crystal  space group  case  theory  remark  result
Mo(110) (clean)  -  band of the skeletal bend at N bonded to two C and two Mo (mixed with the antisymmetric Mo-N stretch of N bonded to two C and two Mo; the lower in wavenumber of 2 such; one mode per cell) at the reacting site after the step SiMe3(NMe2) → SiMe3* + NMe2*, 1.1 nm² cell  PBEsol  not checked against measurements; the product may have lower forms  infrared intensity (per cell, field normal to the surface) 0.0 km/mol
bare MgO(100)  -  C atom (bonded to H, O and 2 C) of intact adsorbed AlMe2(OiPr), coverage 0.71 per nm²  r2SCAN ΔSCF on r2SCAN+rVV10 geometries  its lab check passed, but had no case like this  core-level C 1s binding energy (from the vacuum level of the adsorbate-free surface, calibrated to one measured line) 290.98 eV
monoclinic hafnium oxide  P21/c  (Y_Hf + H_i) complex, charge +1, spin 1/2, about C1 symmetry, nucleus: Hf with 7 O at 2.06 to 2.19 Å, 2.17 Å from the atom with the most spin  DD-PBE0 on HSE06 geometries  -  net spin on the atom (in its Voronoi cell) -0.014 electrons
theta-alumina  -  (Ga_Al + V_O) complex, in its lowest form at each charge  HSE06  not checked against measurements  lowest principal value of the elastic dipole (positive if it expands the crystal) (charge -2, Fermi level at the valence band top) 10.0 eV; middle principal value of the elastic dipole (positive if it expands the crystal) (charge -2, Fermi level at the valence band top) 10.1 eV; highest principal value of the elastic dipole (positive if it expands the crystal) (charge -2, Fermi level at the valence band top) 17.6 eV
amorphous phase of Ni30Al45C25  -  melt-quenched, atoms at rest  r2SCAN + Kubo-Greenwood on PBEsol geometries  this method missed its lab check on glasses; some light atoms bonded to each other; not fully relaxed; a learned potential made the glass  residual resistivity 254 μΩ cm
h-BN  P63/mmc  C on B's site next to a vacancy of N, at the measured lattice, charge +1, spin 1/2, about C2v symmetry  PBEsol on HSE06 geometries  -  net spin on all the B atoms 0.38 electrons; net spin on all the C atoms 0.54 electrons; net spin on all the N atoms 0.09 electrons
Si-terminated (021) surface of C49-TiSi2 containing one Sb-on-Ti point defect at a depth of 4.2 Å  -  axes a < c < b  r2SCAN+rVV10 on rescaled rev-vdW-DF2 geometries  the same calculation in rev-vdW-DF2 missed its lab check on pure metals; the real surface would probably be partly covered by its own adatoms  substitution energy (Sb taken from gaseous SbH3 minus 3/2 H2, Ti returned to solid Ti) 4.99 eV
zinc at the [1-10] tilt Σ11 (113) symmetric coincidence-site-lattice grain boundary in FCC Al  -  one solute atom per 0.93 nm²  RPBE  the same calculation in r2SCAN missed its lab check  segregation energy from a substitutional site in bulk Al (negative if bound) (most stable site) -0.06 eV
tetragonal strontium titanate  -  Hg_Ti defect, net spin 0 μB at charge +2 and 1 μB at charge +1  HSE06  one charge is never the lowest (negative U); depends on the cell's size; may include a distortion of the host itself; such values missed their lab check  relaxation energy (charge +2, from the geometry of charge +1) 1.09 eV; Huang Rhys factor (charge +2, from the geometry of charge +1) 21; effective phonon energy (charge +2, along the +2/+1 configuration coordinate) 45 meV; relaxation energy (charge +1, from the geometry of charge +2) 1.27 eV; Huang Rhys factor (charge +1, from the geometry of charge +2) 23; effective phonon energy (charge +1, along the +2/+1 configuration coordinate) 49 meV
surface reaction RuCl4(ads) + B(ads) → RuCl3(ads) + BCl(ads) on Ru(0001) bearing 23.6 preadsorbed B per nm²  -  1.02 nm² cell  RPBE//rev-vdW-DF2  the surface itself rearranges; a bond is so stretched that an adsorbate may be little more than its pieces; an adsorbed state may be short-lived; the layer has a lower arrangement that the search missed; the barrier may be far too high, as the path may not begin at the reactant's lowest pose; the search may have missed a lower arrangement of the layer; the barrier may be far too high, as the top wasn't joined to the reactant; the barrier may be too low, as DFT didn't follow the whole path; no saddle, as the path falls straight to the products  energy of the proposed path's top above the separately adsorbed reactants 0.72 eV
Al3 Ga1 P4  P-43m  Ag_Al defect, an ordered alloy  HSE06  -  zero phonon line (electron capture at charge -1) 1.11 eV; relaxation energy (electron capture at charge -1) 0.17 eV; mean phonon energy (electron capture at charge -1) 35 meV; lower bound on the Huang Rhys factor (electron capture at charge -1) 4.9; classical barrier to nonradiative capture (electron capture at charge -1) 1.27 eV; emission peak if radiative (electron capture at charge -1) 0.93 eV
hexagonal lanthanum oxide  -  (Y_La + Y_La) complex, charge +1, spin 1/2, about Cs symmetry, nucleus: La with 7 O at 2.35 to 2.74 Å, 4.76 Å from the atom with the most spin  HSE06  the isotropic part lacks core polarization  principal ¹³⁹La hyperfine value (smallest in size) 4.18 MHz; principal ¹³⁹La hyperfine value (middle in size) 4.20 MHz; principal ¹³⁹La hyperfine value (largest in size) 18.0 MHz
gaseous Pt(NH2)(acac)  -  name: (acetylacetonato)(amido)platinum  binary-encounter-Bethe (BEB) theory on Hartree-Fock orbitals with an ωB97M-V threshold  not checked against measurements  peak total electron-impact ionization cross section 22.3 Å²; electron energy at the peak of the ionization cross section 82 eV
gas-phase ligand-exchange reaction InH2Cl + AlH3 → InH3 + AlH2Cl  -  -  PW6B95-D3(BJ)//ωB97X-D3(BJ)  not checked against measurements  reaction enthalpy at 298 K -36.5 kJ/mol
Cu2Al3  P-3m1  Cl at a vacancy of Cu near Cu on Al's site, replacing one 2d Al atom  r2SCAN  not checked against measurements  formation energy relative to that of off-center Cl on Al's site, at the 2d Al site -0.17 eV
bare (10-10) face of AlN  -  Mo atom (bonded to 6 C) of intact adsorbed Mo(CO)6, coverage 1.08 per nm²  r2SCAN ΔSCF on r2SCAN+rVV10 geometries  its lab check passed, but had no case like this; its calibration, in a metal, may not carry over; a bond of the surface opens; less sure for a transition metal in a compound  core-level Mo 3d5/2 binding energy (from the vacuum level of the adsorbate-free surface, calibrated to one measured line) 232.30 eV